Computed values

Ni2Si [Pnma], (100) surface, outer planes as cut: Ni/Ni/Si/Si at depths of 0.0/0.6/0.9/1.2 Å, axes: 5.0 × 3.7 × 7.0 Å
functional: optB88-vdW//rev-vdW-DF2
remark: not checked against measurements
work function: 5.03 eV
experimental value: Ni2Si (Pnma): work function = 4.94 eV

non-crystalline InGaZnO₄, Zn atom (neighbours O at 1.91, 1.97 and 2.03 Å; H at 1.67 Å; nearest metal Ga at 3.08 Å; 1.58 Å from the defect) at an O vacancy holding one H (charge -1; as H on metal; the missing O was bonded to 2 In, 1 Ga and 1 Zn; nearest metals Zn at 1.6 Å, Ga at 2.2 Å, In at 2.4 Å, Ga at 3.1 Å and In at 3.3 Å)
functional: HSE06 on r2SCAN geometries
remark: such values missed their lab check; a learned potential made the glass; metals trap two of the electrons, and in HSE06 such forms are almost never as stable as charge +1
quadrupole coupling C_Q of ⁶⁷Zn: 13.3 MHz
field-gradient asymmetry η: 0.59

reaction [Mn(H₂O)₆]²⁺ + HPO₄²⁻ ⇌ [Mn(HPO₄)(H₂O)₅] + H₂O in aqueous solution, ligand, in any protonation state: phosphate
functional: ωB97M-V/C-PCM//B3LYP-D4 with no outer waters
remark: the same calculation in ωB97M-V/SMD missed its lab check
log10 of the binding constant at 25 °C: 19.6

the reaction CH3CH2CHC* → CH3CHCHC* + H* on Si-terminated ZrSi2(021) (axes c < a < b)
functional: RPBE//rev-vdW-DF2
activation barrier from the adsorbed reactant: 1.12 eV

Gd in place of Hf at the 180° domain wall on (100) in polar orthorhombic (Pca21) Hf0.5Zr0.5O2, with the tetragonal pattern kept and the polar layers in register, cations ordered in planes that alternate along c, charge -1, defect at (0, 0, 0) of the non-polar parent's cell, one defect per 51 Å² of wall, wall moving with oxygen staying in its cation tetrahedron
functional: r2SCAN on r2SCAN+rVV10 geometries
remark: not checked against measurements; the fixed cell favours places midway through a step; depends on the cell's width; uncorrected for its images' field, which can attract the wall
barrier for the wall to step through the defect (easier direction): 0.019 eV
barrier for the wall to step through the defect (harder direction): 0.019 eV
highest overall climb for the wall to pass the defect (easier direction): 0.363 eV
highest overall climb for the wall to pass the defect (harder direction): 0.377 eV

monoclinic HfO2 [P21/c], Ni on Hf's site, charge -2, spin 1, about C1 symmetry, nucleus: Ni with 4 O at 1.97 to 2.20 Å, part of the defect and with the most spin
functional: r2SCAN on HSE06 geometries
net spin on the atom (in its Voronoi cell): 1.706 electrons

an O vacancy in amorphous In-Ga-Zn oxide (In:Ga:Zn = 1:4:1), 174-atom sample no. 4, Fermi level at the conduction band minimum, against ½O2
functional: DD-PBE0
remark: a learned potential made the glass; not checked against measurements
formation energy at the most stable site (charge +2): 3.86 eV
formation energy at the most stable site (charge 0): 2.35 eV

wurtzite Al₀.₆₇Sc₀.₃₃N(0001) capacitor with short-circuited Pt(111) electrodes, monodomain ferroelectric 16 cation layers thick, fcc Pt strained to be commensurate with it, less abundant cation ordered into zigzag chains, sharp interfaces
functional: RPBE on r2SCAN+rVV10 geometries
remark: the same calculation in HSE06 missed its lab check
electron barrier (interface that the polarization points away from): 1.65 eV
electron barrier (interface that the polarization points toward): 1.96 eV
hole barrier (interface that the polarization points away from): 1.32 eV
hole barrier (interface that the polarization points toward): 1.01 eV